Simulation summary

| Crystal | Symmetry | System | Theory | Result |
|---|---|---|---|---|
| Ti2VMo2 | R-3m | (0001) facet, 13.5 Å thick layer | HSE | calculated band gap 0.00 eV |
| PtNi3Si4 | P21/m | Zn substituting for Si (next to 6 Ni and 2 Si), 1 in 16 | r²SCAN | substitution energy 0.29 eV |
| V6WGe | Pm-3 | neutral missing tungsten atom, cell size N_atoms = 32 | TASK | density of states within about 0.4 eV of the Fermi level 0.905 states/eV per atom |
| hexagonal WO3 | P6/mmm | Pt substituting for W, 16.7% Pt | r²SCAN | lattice constant a 7.381 Å; lattice constant c 3.794 Å; mean distance from the doped site to its 6 nearest neighbours 1.915 Å; change in volume per atom -0.177 % |